1. Ag3VS4 in P-43m: r2SCAN+rVV10 and r2SCAN (remark: signs depend on the cell's orientation) piezoelectric coefficient d14 -12.1 pC/N
2. Mg2ZnSb2 in P3m1: r²SCAN (remark: signs depend on the cell's orientation) piezoelectric coefficient d15 -70.8 pC/N, piezoelectric coefficient d22 6.7 pC/N, piezoelectric coefficient d31 5.9 pC/N, piezoelectric coefficient d33 -20.5 pC/N
3. Mg4P6N12Se in I-43m: r²SCAN (remark: signs depend on the cell's orientation) piezoelectric coefficient d14 3.3 pC/N
4. Ba3B6O11(OH)2 in Pc: r²SCAN (remark: signs depend on the cell's orientation) piezoelectric coefficient d31 0.5 pC/N, piezoelectric coefficient d32 1.0 pC/N, piezoelectric coefficient d33 -0.1 pC/N, piezoelectric coefficient d35 -0.5 pC/N
5. Ba3Lu4O9 in R3: r²SCAN (remark: signs depend on the cell's orientation) piezoelectric coefficient d11 -2.1 pC/N, piezoelectric coefficient d14 2.2 pC/N, piezoelectric coefficient d15 1.1 pC/N, piezoelectric coefficient d22 -0.1 pC/N, piezoelectric coefficient d31 0.2 pC/N, piezoelectric coefficient d33 2.3 pC/N
6. huntite CaMg3(CO3)4: r²SCAN (remark: signs depend on the cell's orientation) piezoelectric coefficient d11 4.9 pC/N, piezoelectric coefficient d14 -10.2 pC/N
7. Cd5TeSe4 in P3m1: r2SCAN+rVV10 and r2SCAN (remark: signs depend on the cell's orientation) piezoelectric coefficient d15 11.1 pC/N, piezoelectric coefficient d22 -1.2 pC/N, piezoelectric coefficient d31 3.8 pC/N, piezoelectric coefficient d33 -7.4 pC/N
8. CaLaCrTiO6 in Pc: r2SCAN+U and HSE06 (remark: signs depend on the cell's orientation) piezoelectric coefficient d31 -0.7 pC/N, piezoelectric coefficient d32 0.6 pC/N, piezoelectric coefficient d33 0.4 pC/N, piezoelectric coefficient d35 0.0 pC/N